Simulation summary

* Co$_{5}$MnPt$_{2}$ (I4/mmm): DFT-r2SCAN (remark: without LO-TO splitting) ω$_{max}$(Γ) 288 cm⁻¹
* Ti3InGa2 (P4/mmm): DFT-PBEsol electron-phonon resistivity at 300 K 17 μΩ·cm
* SnGe5Si2 (Cmm2), +1.5% biaxial strain in the (001) plane: DFT (LDA) calculated bandgap 0.0 eV
* GeO$_{6}$SiSn (P312): WC (remark: doubtful) directionally averaged hole effective mass (harmonic mean) 2.834 m_e
* Pd$_{3}$Y$_{2}$Zn (R$\bar{3}$m): DFT-HSE06 E$_{form}$ -0.9 eV atom⁻¹
* Al$_{3}$Ir (Cmcm): DFT-r2SCAN near-Fermi-level density of states (DOS, window half-width ≈ 0.2 eV) 0.198 states/eV per atom
* Al2Se5 (I4/m), -1% biaxial strain in the (001) plane: DFT-r2SCAN static dielectric constant κ 22
* AuLi$_{2}$NaO (P4/mmm): DFT-PBEsol (remark: doubtful: two programs disagree under PBEsol; without LO-TO splitting) ω$_{max}$(Γ) 452 cm⁻¹
* Zr2Ni2Sn (Cmmm), +0.75% biaxial strain in the (010) plane: DFT-r2SCAN (remark: without LO-TO splitting) ω$_{max}$(Γ) 247 cm⁻¹
* In$_{2}$Se$_{2}$Te$_{2}$Zn (C2): TASK directionally averaged hole effective mass (harmonic mean) 0.316 m_e
* Y2In2SeS5 (Cm): HSE06+D3(BJ) maximum zone-centre phonon frequency ω$_{max}$ of the modelled cell 384.2 cm⁻¹, YInSe$_{3}$–YInS$_{3}$ mixing energy (P3m1 endmembers as reference) 16.18 meV atom⁻¹
* AgAlGaLiS$_{4}$ (I$\bar{4}$): DFT (LDA) (remark: doubtful: it includes the strain energy of another functional's geometry) E$_{form}$ -1.0 eV atom⁻¹